compound, case, method, remark, "E_t − E_v (+1/0), 4H-SiC [eV]"
"undercoordinated Si site (three C neighbors, one dangling bond) to which H has been added near the boundary between SiO2 and 4H-SiC(11-20)", 0.8 Å into the 4H-SiC from interface 1, TASK, one site in one model; one charge is only metastable; a lower structure may be missing; the same calculation in HSE06 missed its lab check, -0.25